First-principles data

rev-vdW-DF2 gives the band of the bend of OH bonded to Si (mixed with the motion of the slab's own bonds; the lower in wavenumber of 2 such; one mode per cell) at the reacting site before the step O-H* + SiHCl3 → O-SiHCl2* + HCl on amorphous SiO2 surface with 4.1 OH groups per nm² (cell area 1.5 nm²) (remark: such values missed their lab check in r2SCAN+rVV10; one small patch, and a learned potential made the glass; less sure, as it couples to atoms that were held) a harmonic vibrational wavenumber ν̃ of 817 cm^-1.
DFT (PBEsol) gives the band of the rock of NH2 bonded to Si (2 modes per cell) at the reacting site before the step N-H* + Hf(NEtMe)4 → N-Hf(NEtMe)3* + HNEtMe on Si(100)-(2×1):H,NH2 (one of each per dimer, NH2 at the same end of every dimer in a row) (cell area 1.2 nm²) a mean harmonic wavenumber weighted by IR intensity of 835 cm^-1.
r²SCAN+rVV10 predicts that the band of the bend of CH bonded to two C (the 9th highest in wavenumber of 9 such; one mode per cell) at the reacting site after the step O-H* + SiPh(OMe)3 → O-SiPh(OMe)2* + MeOH on hydroxylated α-Al2O3(0001) with a bridging OH density of 15.3 nm⁻² (cell area 1.4 nm²) (remark: such values missed their lab check in r2SCAN+rVV10; the product may have lower forms) has a harmonic vibrational wavenumber ν̃ of 717 cm^-1 and a harmonic frequency with H replaced by D of 549 cm^-1.
r²SCAN+rVV10 gives the band of the symmetric Mo-O stretch of O bonded to C and two Mo (mixed with the symmetric Mo-C stretch of C bonded to three Mo, O and W; one mode per cell) at the reacting site after the step W(CO)6 → W(CO)5* + CO* on bare Mo(110) surface (cell area 1.1 nm²) (remark: such values missed their lab check in r2SCAN+rVV10; the product may have lower forms) a harmonic vibrational wavenumber ν̃ of 400 cm^-1.
rev-vdW-DF2 predicts that the band of the skeletal bend at C bonded to three C and N (mixed with the skeletal bend at Mo bonded to four N; rock of CH3 bonded to C; one mode per cell) at the reacting site after the step N-H* + Mo(NtBu)2(NMe2)2 → N-Mo(NtBu)2(NMe2)* + HNMe2 on (0001) face of beta-Si3N4 carrying 6.0 NH2 sites and 6.0 NH sites per nm² (cell area 1.5 nm²) (remark: such values missed their lab check in r2SCAN+rVV10; the product may have lower forms) has a harmonic vibrational wavenumber ν̃ of 452 cm^-1.
HSE06 at r²SCAN's lattice predicts that Ga(Si)–O(i) in zinc-blende Si0.5Ge0.5 (an ordered alloy, charge -1, Cs symmetry, local vibrational mode: the 3rd highest of 3, in a phonon gap) (remark: its lab check passed, but had no case like this) has a harmonic mode frequency ω (64-site supercell, Brillouin zone sampled at one point) of 255 cm^-1.
PBEsol at r²SCAN's lattice gives Ti(Si)–N(i) in 4H-SiC (P63mc) (4H polytype, charge 0, Cs symmetry, local vibrational mode: the highest of 2, mainly a stretch of C-N) an ω_harm of 1394 cm^-1.
HSE06 at r²SCAN's lattice predicts that Mg(Ga)–Si(Ga) in zinc-blende GaAs (charge 0, Cs symmetry, local vibrational mode: the 2nd highest of 6) has a harmonic mode frequency ω (64-site supercell, Brillouin zone sampled at one point) of 385 cm^-1.
r2SCAN meta-GGA gives Mn(Ga)–Si(Ga) in α-GaN (charge +1, Cs symmetry, local vibrational mode: the 2nd highest of 8) (remark: may lie within the host's longitudinal optical band) an ω_harm of 781 cm^-1 and a harmonic frequency with the defect's ²⁸Si replaced by ³⁰Si of 775 cm^-1.
DFT (PBEsol) predicts that the band of the bend of OH bonded to two Zn (the higher in wavenumber of 2 such; one mode per cell) at the reacting site after the step O-H* + SiH3(NiPr2) → O-SiH3* + HNiPr2 on amorphous InGaZnO4 surface with 6.9 OH groups per nm² (cell area 1.2 nm²) (remark: such values missed their lab check in r2SCAN+rVV10; one small patch, and a learned potential made the glass; the product may have lower forms) has a harmonic vibrational wavenumber ν̃ of 876 cm^-1.
DFT (PBEsol) gives the band of the C-C stretch of CH bonded to two C, Pt and Ru (mixed with the bend of CH bonded to two C, Pt and Ru; C-C stretch of C bonded to three C and Pt; the higher in wavenumber of 2 such; one mode per cell) at the reacting site after the step Pt(MeCp)Me3 → C9H15Pt* + H* (Pt(MeCp)Me3 dissociates at a C-H bond of the ring's methyl) on bare Ru(0001) (1.0 nm² cell) (remark: such values missed their lab check in r2SCAN+rVV10; the product may have lower forms) a harmonic vibrational wavenumber ν̃ of 1243 cm^-1.
r2SCAN meta-GGA predicts that Si on Ga's site next to interstitial O in β-Ga2O3 (C2/m) (charge +1, at a 4-fold site of Ga and a 3-fold site of O, Cs symmetry, local vibrational mode: the 5th highest of 5, mainly a stretch of Si-O) (remark: its lab check passed, but had no case like this; may lie within the host's longitudinal optical band) has an ω_harm of 833 cm^-1, a harmonic frequency with the defect's ²⁸Si replaced by ³⁰Si of 831 cm^-1 and a harmonic frequency ω with the defect oxygen atom labeled as ¹⁸O instead of ¹⁶O of 819 cm^-1.
PBEsol at r²SCAN's lattice predicts that V(Sb)–H(i) in GaSb-I (charge +2, C3v symmetry, local vibrational mode: the highest of 2, mainly a stretch of Ga-H) has a harmonic mode frequency ω (64-site supercell, Brillouin zone sampled at one point) of 1683 cm^-1.
HSE06 at r²SCAN's lattice predicts that Mg(Hf)–H(i) in ferroelectric orthorhombic HfO2 (charge -1, C1 symmetry, local vibrational mode: the highest of 2, mainly a stretch of O-H) has an ω_harm of 3715 cm^-1.
RPBE at r²SCAN's lattice predicts that Be on In's site next to O on P's site in zinc-blende InP (F-43m) (charge 0, C3v symmetry, local vibrational mode: the 2nd highest of 8, 2-fold degenerate) has a harmonic mode frequency ω (64-site supercell, Brillouin zone sampled at one point) of 399 cm^-1.
DFT (PBEsol) predicts that the band of the antisymmetric Ru-C stretch of CH bonded to two C and Ru (the lower in wavenumber of 2 such; one mode per cell) at the reacting site after the step Ru(EtCp)2 → C14H17Ru* + H* (Ru(EtCp)2 dissociates at a C-H bond of an ethyl's CH3) on bare Ir(111) surface (cell area 1.0 nm²) (remark: such values missed their lab check in r2SCAN+rVV10; the product may have lower forms) has a harmonic vibrational wavenumber ν̃ of 398 cm^-1.
r²SCAN+rVV10 gives a gain peak (mostly the antisymmetric C-H stretch of CH3 bonded to N) in the infrared difference spectrum (after less before, reacting groups only, field normal to the surface, 20 cm-1 line width) of the step SiMe3(NMe2) → SiMe3* + NMe2* on W(110), with half a layer of O in threefold hollows (2×1) (1.1 nm² cell) (remark: such values missed their lab check in r2SCAN+rVV10; the product may have lower forms) a harmonic vibrational wavenumber ν̃ of 3079 cm^-1.
r2SCAN meta-GGA gives Ge on Zr's site next to N on O's site in monoclinic ZrO2 (P21/c) (charge +4, at a 3-fold site of O, C1 symmetry, local vibrational mode: the highest of 2, mainly a stretch of O-N) (remark: its lab check passed, but had no case like this) an ω_harm of 1267 cm^-1, a ν̃_harm (¹⁴N → ¹⁵N at the defect's N) of 1243 cm^-1 and a harmonic wavenumber after ¹⁶O → ¹⁸O isotopic substitution of one oxygen atom 1.29 Å from the defect's nitrogen of 1239 cm^-1.
DFT (PBEsol) predicts that the band of the O-H stretch of hydrogen-bonded OH bonded to Hf and two La (one mode per cell) at the reacting site before the step O-HfCl3* + H2O → O-HfCl2(OH)* + HCl (earlier: HfCl4 binds at O-H and loses Cl as HCl) on hydroxylated hexagonal La2O3(0001), with 10.0 OH per nm² (1.2 nm² cell) (remark: such values missed their lab check in r2SCAN+rVV10; one of several forms of this termination) has a harmonic vibrational wavenumber ν̃ of 3056 cm^-1.